Computed values

formula  symmetry  system  functional  remark  result  measured
2H-tungsten diselenide  -  W-site vacancy (V$_{\mathrm{W}}$), net spin 2 μB at charge 0 and 3 μB at charge -1, in a metastable form at charge 0  r2SCAN  the spin is unsure; this method missed its lab check  transition level above valence band (0/-1) 0.29 eV; transition level below conduction band (0/-1) 0.78 eV  -
rhombohedral LaAlO3  R-3c  interstitial Zn  r²SCAN with HSE06 band edges  a lower state may be missing; r2SCAN misplaces the host's 4f levels; the host's gap may be too narrow  transition level above valence band (+2/+1) 4.30 eV; transition level below conduction band (+2/+1) 1.02 eV  -
bixbyite In2O3  Ia-3  Ga on In's site next to N on O's site, in its lowest form at each charge  DD-r²SCAN  its two charges lie on unlike sites or axes; not checked against measurements  transition level above valence band (0/-1) 2.70 eV; pressure coefficient of the transition level's height above the valence band (0/-1) 4 meV/GPa; pressure coefficient of the transition level's depth below the conduction band (0/-1) 31 meV/GPa  -
ZrO2  P42/nmc  La on Zr's site  DD-RSH-CAM  less sure for a partly filled d or f shell; this method missed its lab check  transition level above valence band (+1/-1) 2.12 eV; transition level below conduction band (+1/-1) 4.52 eV  -
α-aluminum oxide  -  vacancy–C defect pair (V$_{\mathrm{O}}$–C$_{\mathrm{O}}$), net spin 1 μB at charge +1 and 0 μB at charge 0, in a metastable form at charge +1  HSE06  -  transition level above valence band (+1/0) 3.98 eV; transition level below conduction band (+1/0) 4.14 eV  -
HfSiO4  I41/amd  interstitial Fe  HSE06  a lower state may be missing; less sure for a partly filled d or f shell; the host's gap may be too narrow; this method missed its lab check  transition level above valence band (+3/+2) 1.51 eV; transition level below conduction band (+3/+2) 5.74 eV; transition level above valence band (+2/+1) 3.83 eV; transition level below conduction band (+2/+1) 3.41 eV; transition level above valence band (+1/0) 5.59 eV; transition level below conduction band (+1/0) 1.65 eV  -
aluminum arsenide  -  substitutional O on the As site (O$_{\mathrm{As}}$), net spin 1 μB at charge 0 and 0 μB at charge -1  HSE06  -  transition level above valence band (0/-1) 1.43 eV; transition level below conduction band (0/-1) 0.66 eV  -
HZO  Pc  Sc–C defect pair (Sc$_{\mathrm{Hf}}$–C$_{\mathrm{O}}$), an ordered alloy, in its lowest form at each charge  DD-r²SCAN  the spin is unsure; its two charges lie on unlike sites or axes; not checked against measurements  transition level above valence band (+1/-1) 3.61 eV; pressure coefficient of the transition level's height above the valence band (+1/-1) 12 meV/GPa; pressure coefficient of the transition level's depth below the conduction band (+1/-1) 2 meV/GPa  -
Mg$_3$CdTe$_4$  P$\bar{4}$3m  Pt interstitial (Pt$_{\mathrm{i}}$), an ordered alloy  r²SCAN+rVV10 with HSE06 band edges  a lower state may be missing; spin-orbit coupling matters here, and is left out; less sure for a partly filled d or f shell; the host's gap may be too narrow  transition level above valence band (+1/0) 0.72 eV; transition level below conduction band (+1/0) 2.03 eV  -
aluminum nitride  -  Zr–B defect pair (Zr$_{\mathrm{Al}}$–B$_{\mathrm{Al}}$), in its lowest form at each charge  r2SCAN  not checked against measurements  transition level above valence band (+1/0) 3.78 eV; pressure coefficient of the transition level's height above the valence band (+1/0) 6 meV/GPa; pressure coefficient of the transition level's depth below the conduction band (+1/0) 37 meV/GPa  -
Zn$_4$SeS$_3$  P$\bar{4}$3m  substitutional H on the S site (H$_{\mathrm{S}}$), an ordered alloy  HSE06  the host's gap may be too narrow; this method missed its lab check  transition level above valence band (+1/-1) 2.22 eV; transition level below conduction band (+1/-1) 0.81 eV  -
diamond cubic Si  Fd-3m  Pd on Si's site next to interstitial H, in its lowest form at each charge  r2SCAN  the spin is unsure  transition level above valence band (0/-1) 0.63 eV; pressure coefficient of the transition level's height above the valence band (0/-1) -5 meV/GPa; pressure coefficient of the transition level's depth below the conduction band (0/-1) -13 meV/GPa  -
beta-gallium(III) oxide  C2/m  H–Zn defect pair (H$_{\mathrm{i}}$–Zn$_{\mathrm{Ga}}$), in its lowest form at each charge  DD-r²SCAN  not checked against measurements  transition level above valence band (+1/0) 1.38 eV; pressure coefficient of the transition level's height above the valence band (+1/0) -11 meV/GPa; pressure coefficient of the transition level's depth below the conduction band (+1/0) 56 meV/GPa  -
tetragonal SrTiO3  I4/mcm  Mn on Ti's site, net spin 3 μB at charge 0 and 4 μB at charge -1  r2SCAN  depends on the cell's size; may include a distortion of the host itself; this method missed its lab check  transition level above valence band (0/-1) 2.07 eV; transition level below conduction band (0/-1) 0.23 eV  -
baddeleyite-type hafnia  -  vacancy–N defect pair (V$_{\mathrm{O}}$–N$_{\mathrm{O}}$), on the O site with 4 Hf neighbours at a mean 2.20 Å and the O site with 4 Hf neighbours at a mean 2.20 Å, net spin 0 μB at charge -1 and 1 μB at charge -2, in a metastable form at charge -2  HSE06  the pair isn't bound at some charges  transition level above valence band (-1/-2) 5.65 eV; transition level below conduction band (-1/-2) 0.07 eV  -
normal spinel magnesium aluminum oxide  -  Ta interstitial (Ta$_{\mathrm{i}}$)  HSE06  a lower state may be missing; spin-orbit coupling matters here, and is left out; less sure for a partly filled d or f shell; a charge may not be stable; the host's gap may be too narrow; this method missed its lab check  transition level above valence band (-1/-2) 7.16 eV; transition level below conduction band (-1/-2) 0.03 eV  -
4H-silicon carbide  P6$_3$mc  F interstitial paired with substitutional vanadium on the Si site, in its lowest form at each charge  DD-r²SCAN  not checked against measurements  transition level above valence band (0/-1) 1.51 eV; pressure coefficient of the transition level's height above the valence band (0/-1) 12 meV/GPa; pressure coefficient of the transition level's depth below the conduction band (0/-1) -9 meV/GPa  -
cubic diamond (carbon)  -  Be–Al defect pair (Be$_{\mathrm{C}}$–Al$_{\mathrm{C}}$), in its lowest form at each charge  r2SCAN  -  transition level above valence band (0/-1) 0.91 eV; pressure coefficient of the transition level's height above the valence band (0/-1) 3 meV/GPa; pressure coefficient of the transition level's depth below the conduction band (0/-1) 2 meV/GPa  -
indium gallium zinc oxide  R3m  substitutional K on the In site (K$_{\mathrm{In}}$)  DD-RSH-CAM  the host's gap may be too wide  transition level above valence band (0/-1) 2.15 eV; transition level below conduction band (0/-1) 2.34 eV  -
rhombohedral molybdenum disulphide  -  substitutional Pd on the Mo site (Pd$_{\mathrm{Mo}}$)  r²SCAN+rVV10 with HSE06 band edges  less sure for a partly filled d or f shell  transition level above valence band (+1/0) 0.12 eV; transition level below conduction band (+1/0) 1.30 eV  -
Al4Sb3As  P-43m  interstitial Mg, an ordered alloy  r²SCAN+rVV10 with HSE06 band edges  a lower state may be missing; the guest may have taken a host atom's site; spin-orbit coupling matters here, and is left out  transition level above valence band (+2/0) 0.95 eV; transition level below conduction band (+2/0) 0.48 eV  -
germanium  -  Pt on a lattice site (Pt$_{\mathrm{Ge}}$), in its lowest form at each charge  r2SCAN  the spin is unsure  transition level above valence band (+1/0) 0.04 eV; pressure coefficient of the transition level's height above the valence band (+1/0) -6 meV/GPa; pressure coefficient of the transition level's depth below the conduction band (+1/0) 53 meV/GPa  Ge (Fd-3m): defect level below the conduction band = 0.17 eV (for Pt, electron trap, donor assignment questioned, DLTS)
indium(III) phosphide  -  substitutional Nb on the In site (Nb$_{\mathrm{In}}$), in its lowest form at each charge  HSE06  -  transition level above valence band (+2/+1) 0.25 eV; pressure coefficient of the transition level's height above the valence band (+2/+1) -20 meV/GPa; pressure coefficient of the transition level's depth below the conduction band (+2/+1) 109 meV/GPa  -
zircon-type ZrSiO$_4$  -  substitutional B on the Zr site (B$_{\mathrm{Zr}}$)  HSE06  the host's gap may be too narrow; not checked against measurements  transition level above valence band (+3/+2) 0.60 eV; transition level below conduction band (+3/+2) 5.86 eV; transition level above valence band (+2/+1) 0.87 eV; transition level below conduction band (+2/+1) 5.59 eV; transition level above valence band (+1/-1) 1.32 eV; transition level below conduction band (+1/-1) 5.14 eV  -
cubic Y2O3  Ia-3  interstitial Ni  r²SCAN with HSE06 band edges  a lower state may be missing; less sure for a partly filled d or f shell; the host's gap may be too narrow  transition level above valence band (+2/+1) 2.75 eV; transition level below conduction band (+2/+1) 2.91 eV; transition level above valence band (+1/0) 3.37 eV; transition level below conduction band (+1/0) 2.29 eV  -
Co substituting for Pt in free-standing monolayer 1T-PtS$_2$  -  -  rev-vdW-DF2  depends on the cell's size; its spin or shape changed in this method; such values missed their lab check  transition level above valence band (+1/0) -0.29 eV; transition level below conduction band (+1/0) 2.05 eV; transition level relative to the vacuum level (+1/0) -6.86 eV  -
zinc telluride  -  As interstitial (As$_{\mathrm{i}}$)  HSE06  a lower state may be missing; spin-orbit coupling matters here, and is left out; this method missed its lab check  transition level above valence band (+1/-1) 1.10 eV; transition level below conduction band (+1/-1) 1.22 eV  -
MgZn$_3$Se$_4$  P$\bar{4}$3m  Ti interstitial (Ti$_{\mathrm{i}}$), an ordered alloy  HSE06  a lower state may be missing; less sure for a partly filled d or f shell; a charge may not be stable; the host's gap may be too narrow; this method missed its lab check  transition level above valence band (+3/+2) 0.24 eV; transition level below conduction band (+3/+2) 2.39 eV  -
orthorhombic antimony triselenide  -  substitutional B on the Se site (B$_{\mathrm{Se}}$), on the 4c site with 5 Sb neighbours at a mean 3.00 Å  r²SCAN+rVV10 with HSE06 band edges  -  transition level above valence band (+3/+1) 0.94 eV; transition level below conduction band (+3/+1) 0.47 eV; transition level above valence band (+1/-1) 1.00 eV; transition level below conduction band (+1/-1) 0.41 eV; transition level above valence band (-1/-3) 1.04 eV; transition level below conduction band (-1/-3) 0.38 eV  -
Aurivillius-phase SrBi2Ta2O9  Cmc21  Ir on Ta's site  r²SCAN with HSE06 band edges  spin-orbit coupling matters here, and is left out; less sure for a partly filled d or f shell; the carriers may be the host's own; a charge may not be stable; the host's gap is unsure  transition level above valence band (+3/+2) 0.65 eV; transition level below conduction band (+3/+2) 3.11 eV  -
zinc(II) oxide  -  substitutional Te on the O site (Te$_{\mathrm{O}}$), net spin 0 μB at charge +6 and 1 μB at charge +5  DD-r²SCAN  the same atoms are lower as another defect; it has rearranged away from the named sites; one charge is never the lowest (negative U); an unsure charge correction  transition level above valence band (+6/+5) 1.55 eV; transition level below conduction band (+6/+5) 1.80 eV  -
Al7BN8  Cm  interstitial Pd, an ordered alloy  HSE06  a lower state may be missing; less sure for a partly filled d or f shell; a charge may not be stable; the host's gap may be too narrow; this method missed its lab check  transition level above valence band (+4/+2) 0.12 eV; transition level below conduction band (+4/+2) 4.92 eV  -